HSE06 ΔSCF run on interface model of monoclinic HfO2(001) on a-SiO2, Hf atom (bonded to 6 O at 2.07 to 2.33 Å; 2.0 Å from the defect's centre; 1.4 Å into the monoclinic HfO2 from the interface) at an O vacancy (charge 0; 1.5 Å into the monoclinic HfO2 from the interface) in a stack (remark: atoms' shifts narrowly missed their lab check; one small model of the interface; the frozen core made Hf's shifts 21% too large in test molecules) finished: Hf 4f CLS vs. the average BE in the defect-free m-HfO2 interior = 0.22 eV
HSE06 ΔSCF on r²SCAN geometries run on monoclinic HfO2 (space group P21/c), interstitial H next to interstitial N, charge +2, atom: Hf with 7 O at 2.02 to 2.25 Å, 1 H at 2.38 Å and 1 N at 2.45 Å, 2.4 Å from the defect (remark: such values missed their lab check, which had only other elements; the frozen core may make Hf's shifts 10 to 20% too large) finished: ΔEB(Hf 4f) relative to the perfect crystal = 0.78 eV